With r²SCAN, we obtain for an In atom (bonded to 5 O and 1 H; to 6 O without the defect; 2.05 Å from the defect) at an O vacancy holding two H (charge 0; as two H on metals; the missing O was bonded to 3 In; nearest metals In at 2.0 Å, In at 2.1 Å, In at 2.2 Å, In at 3.3 Å and Zn at 3.3 Å) in amorphous In-Zn oxide (In:Zn = 5:1) (remark: such values missed their lab check, which had only other elements; a learned potential made the glass) a C_Q (e²qQ/h) of ¹¹⁵In of -168 MHz and an asymmetry parameter η of the electric field gradient tensor of 0.49.
With r2SCAN with semicore states, we obtain for an In atom (bonded to 6 O at 2.04 to 2.32 Å) in amorphous 3:1:1 indium-gallium-zinc oxide (no defects, quench #6) (remark: such values missed their lab check, which had only other elements; a learned potential made the glass) a C_Q (e²qQ/h) of ¹¹⁵In of 295 MHz.
Calculations on an In atom (bonded to 6 O; 3.84 Å from the defect) at interstitial H (charge -1; as a hydroxyl; nearest metals In at 2.6 Å, In at 2.7 Å, In at 2.8 Å, In at 3.5 Å and In at 3.6 Å) in In$_2$O$_3$ in the amorphous phase with LAK on r2SCAN geometries (remark: such values missed their lab check, which had only other elements; a learned potential made the glass; the structure isn't a minimum in HSE06; it may ionize in a larger cell; metals trap two of the electrons, and in HSE06 such forms are almost never as stable as charge +1; includes a lasting rearrangement of the glass) yield a C_Q (e²qQ/h) of ¹¹⁵In of -145 MHz.
With r²SCAN, we obtain for an In atom (bonded to 4 O; to 5 O without the defect; 2.37 Å from the defect) at an O vacancy (charge +2; the missing O was bonded to 4 In and 1 Zn; nearest metals Zn at 2.3 Å, In at 2.4 Å, In at 2.4 Å, In at 2.5 Å and In at 2.8 Å) in indium zinc oxide (amorphous, 2 In per 1 Zn) (remark: such values missed their lab check, which had only other elements; a learned potential made the glass; includes a lasting rearrangement of the glass; the sign means little, as η is near 1) a C_Q (e²qQ/h) of ¹¹⁵In of 276 MHz and an asymmetry parameter η of the electric field gradient tensor of 0.97.
Calculations on an In atom (bonded to 5 O at 2.09 to 2.18 Å) in amorphous In-Ga-Zn oxide (In:Ga:Zn = 5:1:3) (defect-free, quenched sample 5) with r2SCAN with semicore states (remark: such values missed their lab check, which had only other elements; a learned potential made the glass) yield a C_Q (e²qQ/h) of ¹¹⁵In of 266 MHz.
Calculations on an In atom (bonded to 6 O at 2.11 to 2.28 Å) in amorphous 1:4:1 indium-gallium-zinc oxide (no defects, quench #8) with LAK on r2SCAN geometries (remark: such values missed their lab check, which had only other elements; a learned potential made the glass; the sign means little, as η is near 1) yield a C_Q (e²qQ/h) of ¹¹⁵In of 153 MHz.
With r²SCAN, we obtain for an In atom (neighbours O at 2.10, 2.14, 2.14 and 2.21 Å; H at 1.80 Å; nearest metal In at 3.32 Å; 1.8 Å from the defect) at an O vacancy with one H 3.1 Å away (charge -1; as H on metal; the missing O was bonded to 4 In; the metals nearest to the vacant site are In at 1.7 Å, In at 1.9 Å, In at 2.2 Å, In at 3.1 Å and In at 3.7 Å) in amorphous 10:1:1 indium-gallium-zinc oxide (remark: such values missed their lab check, which had only other elements; a learned potential made the glass; it may ionize in a larger cell; metals trap two of the electrons, and in HSE06 such forms are almost never as stable as charge +1) a C_Q (e²qQ/h) of ¹¹⁵In of -155 MHz and an asymmetry parameter η of the electric field gradient tensor of 0.77.
With LAK on r2SCAN geometries, we obtain for an In atom (bonded to 4 O; to 5 O without the defect; 2.48 Å from the defect) at an O vacancy holding two H (charge 0; as one H on metal and a hydroxyl; the missing O was bonded to 2 In and 1 Ga; nearest metals Ga at 1.9 Å, In at 2.3 Å, In at 2.5 Å, Zn at 3.2 Å and Zn at 3.8 Å) in amorphous 5:1:6 indium-gallium-zinc oxide (remark: such values missed their lab check, which had only other elements; a learned potential made the glass; it may ionize in a larger cell) a C_Q (e²qQ/h) of ¹¹⁵In of -358 MHz.
Calculations on an In atom (neighbours O at 2.08, 2.10, 2.14, 2.17 and 2.34 Å; nearest metal Ga at 2.98 Å; 2.14 Å from the defect) at an O vacancy (charge +2; the missing O was bonded to 2 In and 1 Ga; nearest metals Ga at 2.0 Å, In at 2.1 Å, In at 2.5 Å, In at 3.0 Å and In at 3.2 Å) in indium gallium oxide (amorphous, 1 In per 2 Ga) with r²SCAN (remark: such values missed their lab check, which had only other elements; a learned potential made the glass) yield a C_Q (e²qQ/h) of ¹¹⁵In of 310 MHz and an asymmetry parameter η of the electric field gradient tensor of 0.24.
With LAK on r2SCAN geometries, we obtain for an In atom (bonded to 4 O; to 5 O without the defect; 2.71 Å from the defect) at an O vacancy (charge +2; the missing O was bonded to 2 In and 2 Ga; nearest metals Ga at 2.1 Å, In at 2.3 Å, Ga at 2.4 Å, In at 2.7 Å and Ga at 3.3 Å) in amorphous 2:3:1 indium-gallium-zinc oxide (remark: such values missed their lab check, which had only other elements; a learned potential made the glass) a C_Q (e²qQ/h) of ¹¹⁵In of 225 MHz.
With r²SCAN, we obtain for an In atom (bonded to 5 O and 1 H; to 5 O without the defect; 2.09 Å from the defect) at an O vacancy with one H 2.6 Å away (charge -1; as H on metal; the missing O was bonded to 3 In; the metals nearest to the vacant site are In at 1.6 Å, In at 2.2 Å, In at 2.5 Å, In at 2.8 Å and Ga at 3.0 Å) in indium gallium oxide (amorphous, 3 In per 1 Ga) (remark: such values missed their lab check, which had only other elements; a learned potential made the glass; it may ionize in a larger cell; metals trap two of the electrons, and in HSE06 such forms are almost never as stable as charge +1) a C_Q (e²qQ/h) of ¹¹⁵In of 201 MHz and an asymmetry parameter η of the electric field gradient tensor of 0.85.
With r²SCAN, we obtain for an In atom (bonded to 5 O; 3.28 Å from the defect) at an O vacancy (charge 0; the missing O was bonded to 2 In, 1 Ga and 1 Zn; nearest metals Zn at 1.7 Å, In at 2.1 Å, In at 2.1 Å, Ga at 2.5 Å and In at 3.3 Å) in amorphous 1:2:1 indium-gallium-zinc oxide (remark: such values missed their lab check, which had only other elements; a learned potential made the glass) a C_Q (e²qQ/h) of ¹¹⁵In of -110 MHz and an asymmetry parameter η of the electric field gradient tensor of 0.48.
Calculations on an In atom (bonded to 6 O at 2.14 to 2.48 Å) in amorphous 4:1:1 indium-gallium-zinc oxide (no defects, quench #7) with LAK on r2SCAN geometries (remark: such values missed their lab check, which had only other elements; a learned potential made the glass) yield a C_Q (e²qQ/h) of ¹¹⁵In of 178 MHz.
With HSE06 on r2SCAN geometries, we obtain for an In atom (bonded to 6 O; 2.72 Å from the defect) at an O vacancy holding two H (charge +2; as one H on metal and a hydroxyl; the missing O was bonded to 2 In and 1 Ga; nearest metals Ga at 1.9 Å, In at 2.2 Å, In at 2.2 Å, In at 3.4 Å and In at 3.7 Å) in indium gallium oxide (amorphous, 2 In per 1 Ga) (remark: such values missed their lab check, which had only other elements; a learned potential made the glass) a C_Q (e²qQ/h) of ¹¹⁵In of 288 MHz.
With r²SCAN, we obtain for an In atom (bonded to 6 O; 2.57 Å from the defect) at interstitial H (charge +1; as a hydroxyl; nearest metals Zn at 2.2 Å, In at 2.6 Å, In at 2.7 Å, In at 2.7 Å and In at 2.9 Å) in indium zinc oxide (amorphous, 1 In per 1 Zn) (remark: such values missed their lab check, which had only other elements; a learned potential made the glass; the sign means little, as η is near 1) a C_Q (e²qQ/h) of ¹¹⁵In of -222 MHz and an asymmetry parameter η of the electric field gradient tensor of 0.94.
With LAK on r2SCAN geometries, we obtain for an In atom (bonded to 5 O; 3.83 Å from the defect) at an O vacancy (charge 0; the missing O was bonded to 1 In, 2 Ga and 1 Zn; nearest metals In at 1.6 Å, Ga at 1.6 Å, Ga at 2.7 Å, Zn at 3.1 Å and Ga at 3.2 Å) in amorphous In-Ga-Zn oxide (In:Ga:Zn = 3:2:1) (remark: such values missed their lab check, which had only other elements; a learned potential made the glass; the structure isn't a minimum in HSE06) a C_Q (e²qQ/h) of ¹¹⁵In of -223 MHz.
With r²SCAN, we obtain for an In atom (bonded to 6 O; 3.93 Å from the defect) at an O vacancy (charge 0; the missing O was bonded to 2 In and 1 Zn; nearest metals In at 2.0 Å, Zn at 2.3 Å, In at 2.6 Å, Zn at 2.6 Å and In at 3.0 Å) in amorphous In-Ga-Zn oxide (In:Ga:Zn = 2:1:3) (remark: such values missed their lab check, which had only other elements; a learned potential made the glass; it may ionize in a larger cell) a C_Q (e²qQ/h) of ¹¹⁵In of 218 MHz and an asymmetry parameter η of the electric field gradient tensor of 0.10.
Calculations on an In atom (bonded to 5 O at 2.09 to 2.22 Å) (the higher in coupling of 2 such) in indium zinc oxide (amorphous, 1 In per 2 Zn) (no defects, quench #7) with r2SCAN with semicore states (remark: such values missed their lab check, which had only other elements; a learned potential made the glass) yield a C_Q (e²qQ/h) of ¹¹⁵In of 235 MHz.